First-principles data

According to DFT-r2SCAN, KSc₃Cr₂O₈(OH)₆ (space group R3̄m) has a computed lowest direct bandgap of 3.04 eV.

At the DFT-r2SCAN level, Ca₂Ag₂Al (space group Immm) shows a heat of formation of -0.34 eV atom⁻¹.

According to DFT-r2SCAN, LaAg4Zn8 (space group I4/mmm) has a mean net atomic charge of La from Bader analysis of 1.46 e, a mean net atomic charge of Ag from Bader analysis of -0.45 e and a mean net atomic charge of Zn from Bader analysis of 0.04 e.

At the DFT-HSE06 level, LiTiF₅ (space group C2/c) shows a computed lowest direct bandgap of 6.41 eV and a computed electronic band gap Eg with SOC included of 6.37 eV.

According to r2SCAN+rVV10, C₁₂H₁₆O₃ (space group P1̄) has an electron band mass of 13.00 m₀.

At the DFT-r2SCAN level, Bi3B6O14 (space group P1) shows an elastic modulus c24 of -18.8 GPa, an elastic modulus c25 of -7.1 GPa, an elastic modulus c26 of -15.8 GPa, an elastic modulus c34 of 12.8 GPa, an elastic modulus c35 of -10.4 GPa and an elastic modulus c36 of -4.7 GPa.

At the DFT-r2SCAN level, HfCoNiCu (space group Pmmm) shows an interband part of Im ε(ω) at a photon energy of 0.5 eV of 6.7, an interband part of Im ε(ω) at a photon energy of 0.75 eV of 15, an interband part of Im ε(ω) at a photon energy of 1 eV of 22, an interband part of Im ε(ω) at a photon energy of 1.25 eV of 39, an interband part of Im ε(ω) at a photon energy of 1.5 eV of 49 and an interband part of Im ε(ω) at a photon energy of 2 eV of 43.

At the DFT-r2SCAN level, LaCuSnSe₂S (space group Cmcm) shows an effective hole mass parallel to b of 1.0 m₀, an effective mass of holes in the a direction of 1.2 m₀ and an effective hole mass along the crystallographic c axis of 3.1 m₀.

According to DFT-r2SCAN, ZnIn₃ (space group P4/mmm) has a CIELAB lightness of 97, an a* value of 0.00, a CIELAB yellow-blue coordinate b* of 0.00 and a C* value in CIELAB color space of 0.00.

According to r2SCAN+rVV10, Y₈CuTe₄Se₃ (space group R3̄m) has an optical absorption per unit volume of a small spherical particle in water between 400 and 700 nm of 21 μm²/μm³ and an optical absorption per unit volume of a small spherical particle in water between 700 and 1350 nm of 13 μm²/μm³.

According to r2SCAN+rVV10, the 119Sn Mössbauer spectrum of C₂₀H₂₄Cl₆Sn₂ (space group P1̄) has a Sn IS vs. CaSnO₃ or SnO₂ of 1.40 mm/s, a Sn Mössbauer ΔEQ of 2.00 mm/s, a principal component of the electric field gradient at the tin site of -24.0 ×10²¹ V/m² and a η of the EFG at Sn of 0.18.

At the r2SCAN+U level, Fe₂Al₉Si₄O₂₄ (space group C2/m) shows an elastic modulus c46 of -4.6 GPa.

According to DFT-r2SCAN, monoclinic ScOF (space group P2₁/c) has an energy separation between the two highest valence bands of 0.00 eV.

At the r2SCAN + spin-orbit coupling level, Na2CoGa2O6 (space group C2/m) shows a local orbital moment on Co with [0.17 0 1] as the spin quantisation axis of 0.014 μ_B and a local orbital moment on Co with [1 0 0.13] as the spin quantisation axis of 0.050 μ_B.

At the r2SCAN+rVV10 level, Tl₂U₃S₈ (space group C2/m) shows an average volume per atom of 29.9 Å3/atom.

At the DFT-r2SCAN level, Mg₇PtGe₂ (space group P3m1) shows an interband part of Im ε(ω) at a photon energy of 3 eV of 24 and an interband part of Im ε(ω) at a photon energy of 5 eV of 6.1.

According to DFT-r2SCAN, La₃Ni₃Bi₄ (space group I4̄3d) has an average volume per atom of 24.7 Å3/atom.

At the r2SCAN+U level, mozartite CaMnSiO₄(OH) shows an electron density-of-states effective mass of 1.6 m₀, a CB effective density of states at 300 K of 5e+19 per cm³, a separation between the lowest conduction band and the next one of the same spin of 0.00 eV, an energy separation to the opposite-spin conduction band minimum of 1.46 eV, a mh of 1.8 m₀ and a density of states effective mass of holes of 1.1 m₀.

According to DFT-r2SCAN, BaLaAg4 (space group Pmmm) has a heat of formation of -0.26 eV atom⁻¹.

At the r2SCAN+U shifted to the HSE06 gap level, Zn₂CoF₆ (space group C2/c) shows a lowest photon energy with direct absorption coefficient α_dir ≥ 1 μm⁻¹ of 5.28 eV, a computed E_onset − Eg of 0.77 eV, a lowest photon energy with direct absorption coefficient α_dir ≥ 10 μm⁻¹ of 6.94 eV, a direct contribution to the absorption coefficient at 589 nm of 0.00 per μm and a η_max of an ideal 0.5 μm thick solar cell (direct transitions only) of 0.0 %.

At the DFT-r2SCAN level, Sc₃Ni₇Al₂ (space group R3̄m) shows a PDOS(EF) of scandium 3d orbitals per eV per atom of Sc of 0.62, a PDOS(EF) of nickel 3d orbitals per eV per atom of Ni of 0.65 and a PDOS(EF) of aluminum 3p orbitals per eV per atom of Al of 0.40.

At the DFT-r2SCAN level, MnNb3Se6 (space group P6322) shows a magnetic moment of 0.43 μB/atom.

According to r2SCAN shifted to the HSE06 gap, Na₂Li₂PaS₄ (space group C2/m) has a principal index of refraction at λ = 589 nm with vibration direction 13° from c of 2.06, an index of refraction at 589 nm along a principal axis tilted 16° from a of 2.13 and a refractive index nb at 589 nm of 2.18.

According to DFT-HSE06, Ruddlesden–Popper Cs₂SnI₂Cl₂ has a computed electronic band gap of 2.02 eV. In experiments on it, the optical gap is 2.62 eV (powder, diffuse reflectance).